crystal & space group & theory & remark & formation energy from the elements [eV atom⁻¹] & experimental value \\
\hline
Mn2NiAg intermetallic & P4/mmm & vdW-DF2 & doubtful: it includes the strain energy of another functional's geometry & 0.1 & - \\
In2CS & R-3m & PET-MAD-S 1.6 (machine-learned potential) & - & 0.3 & - \\
Na3ScF2Br4 & I4/mmm & WC & doubtful: it includes the strain energy of another functional's geometry & -2.2 & - \\
ordered InGa0.5Al0.5Se3 & R3 & PBEsol+D3(BJ) & doubtful: it includes the strain energy of another functional's geometry & -0.5 & - \\
Y4BiAsO4 & C2/m & vdW-DF & - & -2.9 & - \\
SnSi3O8 & Immm & DFT (LDA) & doubtful: it includes the strain energy of another functional's geometry & -2.7 & - \\
LaMn4In8 & I4/mmm & DFT-PBEsol & - & 0.0 & - \\
La2Y2Sc2O9 & P3m1 & MACE-MPA-0 (machine-learned potential) & - & -3.5 & - \\
TiWN (titanium tungsten nitride) & Cm & PET-MAD-S 1.6 (machine-learned potential) & - & -0.9 & - \\
Ba3Mn2O5 (barium manganese oxide) & Immm & PBE+U & - & -2.5 & - \\
ordered Hg0.5Zn0.5S0.5Se0.5 & Pmm2 & DFT-PBE & - & -0.4 & - \\
GeO2 & C2 & MACE-MPA-0 (machine-learned potential) & - & -1.8 & GeO2 (hexagonal, P3121): formation enthalpy -132.6 kcal/mol \\
Sm2Mn12P7 (samarium manganese phosphide) & P-6 & DFT-PBE & - & -0.7 & - \\
K3GdP2O8 & P2_1/m & PBE+U & - & -3.0 & - \\
TiCrCN & R3m & DFT-PBEsol & not the ground state & -0.8 & - \\
TiS (titanium sulfide) & P6_3mc & DFT-PBEsol & - & -1.1 & TiS (P63/mmc): formation enthalpy -65 kcal/mol (298 K) \\
InGaAlN3 (indium gallium aluminum nitride) & Cm & SevenNet-0 (machine-learned potential) & - & -0.6 & - \\
WZr4C5 (tungsten zirconium carbide) & R-3m & DFT-PBE & - & -0.7 & - \\
Ho5Cr2B6 (holmium chromium boride) & R-3m & DFT-PBE & - & -0.4 & - \\
Cu2BiSbS4 & P21/m & AM05 & doubtful: it includes the strain energy of another functional's geometry & -0.2 & - \\
NiTa2O6 (nickel tantalum oxide) & P-1 & vdW-DF-C09 & doubtful: it includes the strain energy of another functional's geometry & -2.5 & - \\
ordered Sn0.2Ge0.8Se0.2Te0.8 & Cm & DFT-r2SCAN & - & -0.1 & - \\
RuGeO4 & Cmmm & LAK & doubtful: it includes the strain energy of another functional's geometry & -1.5 & - \\
SrHg2CO & P3m1 & SevenNet-l3i5 (machine-learned potential) & - & -0.1 & - \\